Formula  Space group  Case  Theory  Computed energy gap [eV]  experimental value
ZrSnS4  P-3m1, trigonal  -  PBE+D3(BJ)  0.8  -
TaNbO5  Pmn21  +0.75% biaxial strain in the (010) plane  DFT (PBE)  1.9  -
Hf3C2  P63/mmc  on the lattice of Ti3C2  r2SCAN meta-GGA  0.0  -
Ba3PbTa2O9  P63/mmc, hexagonal  -  HSE06@PBE  4.2  -
Cd2AsI  -  2D form  PBE+D3(BJ)  0.3  -
Pb2ZrHfO6  Pmm2, orthorhombic  -  r2SCAN meta-GGA  2.6  -
WMoP2Br2  P-6m2, hexagonal  pressure: 4 GPa  PW91  0.0  -
GaAlSb2  P-4m2  -  DFT (PBEsol)  0.4  -
AlBN2  Pmm2, orthorhombic  pressure: 1 GPa  HSE06@PBE  3.7  -
La2Ag3Cu3Al4  Amm2, orthorhombic  +1.6% axial strain along [010] at fixed cross-section  r2SCAN meta-GGA  0.0  -
lithium niobite (LiNbO2)  -  (11-20) in-plane biaxial strain of +2%  GW (G₀W₀@PBE)  2.2  -
Hg2Ca2AsSb  P4mm  -  HSE06 hybrid DFT  0.0  -
Zn2PI  P3m1, trigonal  -  r2SCANh  1.8  -
rock-salt PbSe  Fm-3m  started as rocksalt  HSEsol  0.7  band gap = 0.27 eV (halite)
PbSrSn2O6  Fm-3m, cubic  -  DFT-LDA  0.6  -
Zn3InGaO6  R3m, rhombohedral  (0001) in-plane biaxial strain of +3.6%  DFT (PBE)  1.1  Zn3InGaO6 (amorphous): optical gap = 2.95 eV (298 K, nominal target composition, film Zn content differs, Tauc plot)
Ba2LaSbO6  C2/m, monoclinic  pressure: 3 GPa  HSE06@PBE  6.1  -
Y2ScGaN4  R3m, rhombohedral  fixed Y2ScInN4 cell  HSE03  1.5  -
Na2CaOF2  P4/mmm, tetragonal  (001) in-plane biaxial strain of -0.5%  HSE06@PBE  3.8  -
bromellite (beryllium oxide)  -  shear strain of +1.12% between the [0001] and [11-20] directions  TPSS  7.4  unstrained BeO (wurtzite, P63mc): band gap = 10.59 eV
Y3Sc2InP6  P3m1, trigonal  -  r2SCAN meta-GGA  0.0  -
Sn2Ge2SeTe3  -  2D form, biaxially strained in plane by +1.6%  HSE03  0.6  -
La2TaSbO8  Cm, monoclinic  -  HSE06+D3(BJ)  4.9  -
Chevrel-phase Mo6PbS8  -  (0001) in-plane biaxial strain of +1.5%  GFN1-xTB (tight binding)  0.0  -